{"formula": "Mo4Ge3Sn", "sg": "R3m", "xc": "DFT-PBE", "density [g/cm³]": 8.331, "mean distance to the nearest neighbour [Å]": 2.563, "lattice constant a [Å]": 4.347, "lattice constant c [Å]": 26.32, "mean distance from the Mo site to its 4 nearest neighbours [Å]": 2.628}
{"formula": "Hf₂VS₆", "sg": "P3̄m1, No. 164", "xc": "PBE+D3(BJ)", "density [g/cm³]": 5.582, "mean distance to the nearest neighbour [Å]": 2.480, "lattice constant a [Å]": 3.494, "lattice constant c [Å]": 16.89, "mean distance from the V site to its 6 nearest neighbours [Å]": 2.412}
{"formula": "ordered Mg₀.₅Cd₀.₅HfO₃", "sg": "R3, No. 146", "xc": "DFT-PBE", "density [g/cm³]": 7.775, "mean distance to the nearest neighbour [Å]": 2.079, "lattice constant a [Å]": 5.470, "lattice constant c [Å]": 14.58, "mean distance from the Hf site to its 6 nearest neighbours [Å]": 2.111}
{"formula": "ScMg₂Se₃F", "sg": "P6̄m2, No. 187", "xc": "DFT-PBEsol", "density [g/cm³]": 4.582, "mean distance to the nearest neighbour [Å]": 2.551, "lattice constant a [Å]": 3.788, "lattice constant c [Å]": 10.19, "mean distance from the Mg site to its 6 nearest neighbours [Å]": 2.703}
{"formula": "KScNb₂O₆", "sg": "Amm2, No. 38", "xc": "DFT-r2SCAN", "density [g/cm³]": 4.691, "mean distance to the nearest neighbour [Å]": 2.076, "lattice constant a [Å]": 7.953, "lattice constant b [Å]": 5.545, "lattice constant c [Å]": 5.873, "mean distance from the Nb site to its 6 nearest neighbours [Å]": 2.016}
{"formula": "CuBiNF", "sg": "P3m1", "xc": "PBE+D3(BJ)", "density [g/cm³]": 8.232, "mean distance to the nearest neighbour [Å]": 2.058, "lattice constant a [Å]": 3.265, "lattice constant c [Å]": 6.674, "mean distance from the Cu site to its 3 nearest neighbours [Å]": 1.943}
{"formula": "calcium boride", "sg": "Pm3̄m, No. 221", "case": "-0.75% axial strain in the [001] direction", "xc": "DFT-r2SCAN", "density [g/cm³]": 2.475, "mean distance to the nearest neighbour [Å]": 1.861, "shortest distance from B to its first shell of neighbours [Å]": 1.656, "longest distance from B to its first shell of neighbours [Å]": 1.746, "mean transverse strain [%]": 0.008, "measured": "unstrained CaB6 (Pm-3m): density = 2.49 g/cm³ (298 K)"}
{"formula": "cubic perovskite BaMoO₃", "sg": "Pm3̄m, No. 221", "xc": "DFT-PBE", "density [g/cm³]": 6.920, "mean distance to the nearest neighbour [Å]": 2.204, "lattice constant a [Å]": 4.072, "mean distance from the Mo site to its 6 nearest neighbours [Å]": 2.036, "measured": "density = 7.08 g/cm³ (cubic perovskite, theoretical density), a = 4.04 Å (cubic perovskite)"}
{"formula": "cubic cadmium monosulfide", "sg": "F4̄3m, No. 216", "case": "under biaxial strain of +3% in the (001) plane", "xc": "DFT-PBE", "density [g/cm³]": 4.543, "mean distance to the nearest neighbour [Å]": 2.582, "shortest distance from S to its first shell of neighbours [Å]": 2.582, "longest distance from S to its first shell of neighbours [Å]": 2.582, "strain normal to the (001) plane [%]": -4.361, "measured": "unstrained CdS (sphalerite, F-43m): density = 4.835 g/cm³ (298 K, X-ray density)"}
{"formula": "ordered YIn₀.₅Ga₀.₅O₃", "sg": "P6̄m2, No. 187", "xc": "DFT-PBEsol", "density [g/cm³]": 5.794, "mean distance to the nearest neighbour [Å]": 2.057, "lattice constant a [Å]": 3.584, "lattice constant c [Å]": 11.81, "mean distance from the Y site to its 6 nearest neighbours [Å]": 2.283}
{"formula": "Mg₂Cd₂CaZnS₆", "sg": "Cm, No. 8", "xc": "DFT-r2SCAN", "density [g/cm³]": 3.255, "mean distance to the nearest neighbour [Å]": 2.448, "lattice constant a [Å]": 15.19, "lattice constant b [Å]": 4.092, "lattice constant c [Å]": 9.711, "β of the conventional cell [°]": 105.1}
{"formula": "KTaO3", "sg": "Pm-3m", "case": "+2% biaxial strain in the (001) plane", "xc": "DFT-PBE", "density [g/cm³]": 6.589, "mean distance to the nearest neighbour [Å]": 2.196, "shortest distance from Ta to its first shell of neighbours [Å]": 2.000, "longest distance from Ta to its first shell of neighbours [Å]": 2.055, "strain normal to the (001) plane [%]": -0.684, "measured": "unstrained KTaO3 (cubic perovskite, Pm-3m): density = 7.022 g/cm³ (calculated from crystal structure)"}
{"formula": "La₂ScAlO₆", "sg": "I4/m, No. 87", "xc": "DFT-PBEsol", "density [g/cm³]": 6.246, "mean distance to the nearest neighbour [Å]": 2.030, "lattice constant a [Å]": 5.494, "lattice constant c [Å]": 7.852, "mean distance from the Sc site to its 6 nearest neighbours [Å]": 2.061}
{"formula": "TiWO₅", "sg": "I4mm, No. 107", "xc": "DFT-r2SCAN", "density [g/cm³]": 4.244, "mean distance to the nearest neighbour [Å]": 1.849, "lattice constant a [Å]": 5.145, "lattice constant c [Å]": 9.217, "mean distance from the Ti site to its 5 nearest neighbours [Å]": 1.887}
{"formula": "ordered SnS₀.₅Se₀.₅", "sg": "P4/mmm, No. 123", "xc": "DFT (LDA)", "density [g/cm³]": 5.915, "mean distance to the nearest neighbour [Å]": 2.902, "lattice constant a [Å]": 4.104, "lattice constant c [Å]": 5.806, "mean distance from the Sn site to its 6 nearest neighbours [Å]": 2.903}
{"formula": "IrCo3", "sg": "Pm-3m", "xc": "DFT-PBEsol", "remark": "doubtful", "density [g/cm³]": 13.44, "mean distance to the nearest neighbour [Å]": 2.526, "mean distance from the Ir site to its 12 nearest neighbours [Å]": 2.526}